formula; system; method; remark; result
β-Si3N4(0001) slab carrying 6.0 OH and 6.0 NH per square nanometer; one impact of a neutral 50 eV Ar atom, normal impact, aimed 0.1 Å from the top Si atom, perpendicular distances of the path 0.96 Å to O 1.2 Å above the top and 1.84 Å to H 1.1 Å above the top, slab temperature 0 K, depth zero at the host's highest atom, positive into the slab, negative above; r2SCAN molecular dynamics; one trajectory, not a mean; gain in potential energy (at 215.9 fs) 15.93 eV
[Pt(C2H7NO)2]2+ (solvent: water); "square planar, singlet, ligand bound by 2 alcohol OH and 2 amine N, protonated at coordinated alcohol O ×2; ligand, in any protonation state: ethanolamine"; B3LYP-D4/C-PCM with no outer waters; -; "O-H bond length of the most positive H 0.974 Å; zero-point energy 542.9 kJ/mol; coordination number of Pt 4"
α-quartz SiO2(0001) with 9.7 geminal silanols per nm²; reaction O-H* + SiH3(NiPr2) → O-SiH3* + HNiPr2 (first ligand exchange), 1.44 nm² cell; ωB97M-V//r2SCAN+rVV10; not checked against measurements; "adsorption energy before reaction (negative if bound) -0.66 eV; reaction energy (from the separated reactants to the separated products) -0.60 eV; reaction energy (from the separated reactants to the adsorbed products, before desorption) -1.02 eV; desorption energy of the gaseous product 0.42 eV"
amorphous In-Zn-O with In:Zn = 1:3; "O atom (bonded to 2 In and 2 Zn; 3.53 Å from the defect) at interstitial H (charge +1; as a hydroxyl; nearest metals Zn at 2.3 Å, Zn at 2.4 Å, Zn at 2.5 Å, Zn at 2.8 Å and In at 3.3 Å)"; LAK on r2SCAN geometries; "such values missed their lab check; a learned potential made the glass; includes a lasting rearrangement of the glass"; quadrupole coupling C_Q of ¹⁷O 2.75 MHz